{"compound": "non-crystalline Al2O3 with 7.2 surface OH groups per square nanometer", "system": "bis(ethylbenzene)molybdenum adsorbed on a full inhibitor layer of bis(dimethylamino)dimethylsilane (bound by SiMe2(NMe2)2 + H* → SiC4H12N* + C2H7N; 1.8 per nm²), 1.11 nm² cell", "method": "transition-state theory on optB88-vdW//r2SCAN+rVV10", "remark": "not checked against measurements; crowded by its periodic images; one patch of a glass that a learned potential made; the slab has a lower form; with estimated vibrations", "Arrhenius activation energy of molecular desorption (250 °C) [eV]": 0.96, "log10 of the rate constant of molecular desorption in s⁻¹ (150 °C)": 7.0, "log10 of the rate constant of molecular desorption in s⁻¹ (250 °C)": 9.2, "log10 of the rate constant of molecular desorption in s⁻¹ (350 °C)": 10.7}